Calculated properties

Q: What does r²SCAN give for CuMnS2 (#122)?
A: The net magnetic moment is 1.00 μB per atom.

Task: estimate the r²SCAN result for Hf3Ni2RhAl3 (#189).
Answer: interband ε2 (3 eV) 15 and interband ε2 (5 eV) 8.5

Q: What does r2SCAN+U give for YMn2AlO2(BO3)2 (#7)?
A: The distance to the next valence band of its spin is 0.00 eV.

Task: estimate the r²SCAN result for Sr2PdPtIn4 (#38).
Answer: electrons per atom (filled shells, Pd 4d) 9.4, band centre from the Fermi level (filled shells, Pd 4d) -3.20 eV, electrons per atom (filled shells, Pt 5d) 9.2, band centre from the Fermi level (filled shells, Pt 5d) -3.23 eV, electrons per atom (filled shells, In 5s) 1.3 and band centre from the Fermi level (filled shells, In 5s) -5.63 eV

Q: What does r²SCAN give for AgHfGeO5 (#15)?
A: The sizes of spin moments (with spin-orbit coupling, Ag) is 0.43 μB.

Q: What does r2SCAN+rVV10 give for Ni2IrSe6 (C2/m)?
A: The interband ε2 (0.5 eV) is 47, the interband ε2 (0.75 eV) is 46, the interband ε2 (1 eV) is 41, the interband ε2 (1.25 eV) is 34, the interband ε2 (1.5 eV) is 27 and the interband ε2 (2 eV) is 18.

Task: estimate the r²SCAN result for Ca2Rh3PtGe4 (#115).
Answer: shear modulus 35.3 GPa, Young's modulus 97.1 GPa, Poisson ratio 0.37, density 8.09 g/cm³, hydrostatic bulk modulus 127 GPa and universal anisotropy index 0.25

Q: What does r²SCAN give for TaNb2Ir (#40)?
A: The volume is 17.0 Å³ per atom.

Task: estimate the HSE result for Rb3SBr (#62).
Answer: calculated least direct gap 2.69 eV and calculated band gap with spin-orbit coupling 2.69 eV

Task: estimate the r2SCAN+U+rVV10 result for Rb2CdFeCl6 (#12).
Answer: volume 26.2 Å³ per atom

Task: estimate the r²SCAN result for ScHf5Zr2 (#42).
Answer: mean Bader basin volume (Sc) 12.9 Å³, mean Bader basin volume (Hf) 25.5 Å³ and mean Bader basin volume (Zr) 21.0 Å³

Q: What does r²SCAN give for YMgZr2 (#99)?
A: The site moments (Y) is 0.10 μB.

Q: What does r²SCAN give for Sc2NiIrAl4 (Amm2)?
A: The formation energy is -0.79 eV per atom.

Task: estimate the r²SCAN result for VMo15 (#65).
Answer: unscreened plasma energy of free electrons 7.97 eV, least unscreened plasma energy over polarisations 7.80 eV, lowest plasmon 11.17 eV, sunlight absorbed by an opaque piece 34 %, daylight through a 10 nm film 14 % and width of hyperbolic range 0.00 eV

Task: estimate the r²SCAN result for BaCuIn2 (#63).
Answer: nearest neighbours (Cu–In) 2.69 Å and nearest neighbours (Ba–Cu) 3.49 Å

Q: What does r²SCAN give for MgRhAs (P-62m)?
A: The absorption of a small sphere in water (400 to 700 nm) is 18 μm²/μm³ and the absorption of a small sphere in water (700 to 1350 nm) is 4.6 μm²/μm³.

Q: What does HSE give for SnMoF5 (#15)?
A: The calculated least direct gap is 3.88 eV.

Q: What does r²SCAN give for ZrTi2Sn (Cmcm)?
A: The nearest neighbours (Ti–Ti) is 2.83 Å, the nearest neighbours (Ti–Sn) is 2.92 Å and the nearest neighbours (Zr–Sn) is 2.94 Å.

Q: What does r2SCAN+rVV10 give for C7H4F2O2 (#14)?
A: The mean Bader basin volume (C) is 8.9 Å³, the mean Bader basin volume (H) is 4.7 Å³, the mean Bader basin volume (O) is 16.4 Å³ and the mean Bader basin volume (F) is 15.8 Å³.

Task: estimate the r²SCAN result for LaCu3Zn (#107).
Answer: resistivity times mean free path along worst axis 19.4 ×10⁻¹⁶ Ω m²

Q: What does r²SCAN give for Be3(AsO4)2·2H2O (#15)?
A: The mean Bader basin volume (Be) is 1.4 Å³, the mean Bader basin volume (H) is 2.0 Å³, the mean Bader basin volume (As) is 7.4 Å³ and the mean Bader basin volume (O) is 16.1 Å³.

Task: estimate the r2SCAN+rVV10 result for Sn5Se7 (#12).
Answer: electrons per atom (filled shells, Sn 5s) 1.6, band centre from the Fermi level (filled shells, Sn 5s) -6.74 eV, electrons per atom (filled shells, Sn 5p) 1.9, electrons per atom (filled shells, Se 4p) 4.5 and band centre from the Fermi level (filled shells, Se 4p) -3.22 eV

Q: What does r2SCAN+rVV10 give for Sr3ZnAl (#63)?
A: The reflectance (450 nm) is 56 %, the reflectance (550 nm) is 53 %, the reflectance (633 nm) is 63 % and the reflectance (650 nm) is 64 %.

Task: estimate the r²SCAN result for MgCu4ZnAl2 (#123).
Answer: unscreened plasma energy of free electrons 7.78 eV, least unscreened plasma energy over polarisations 7.46 eV, lowest plasmon 15.24 eV, sunlight absorbed by an opaque piece 30 %, daylight through a 10 nm film 15 % and width of hyperbolic range 0.00 eV